* KGaGeSe4 in Pnnm, No. 58: r2SCAN+rVV10 ΔH_f -0.80 eV/atom